Calculated properties

La2Pd2GeAs (space group P-6m2), at 2 GPa by r2SCAN (remark: without LO-TO splitting) => highest phonon wavenumber at q = 0 (without LO–TO splitting) 216 1/cm
Ag2Al2S3O (space group Pc) by mBJ => calculated Eg 2.7 eV